{"formula": "rhombohedral barium bismuth arsenide (BaBi2As2)", "sg": "R-3m", "xc": "r2SCAN+rVV10", "Bi quadrupolar coupling constant C_Q (absolute value) [MHz]": 478, "maximum bismuth nuclear quadrupole resonance (NQR) frequency [MHz]": 79.7, "principal component of the electric field gradient at the arsenic site [×10²¹ V/m²]": -17.3, "asymmetry parameter η of the As EFG tensor": 0.00, "As quadrupolar coupling constant C_Q (absolute value) [MHz]": 130, "maximum arsenic nuclear quadrupole resonance (NQR) frequency [MHz]": 64.9}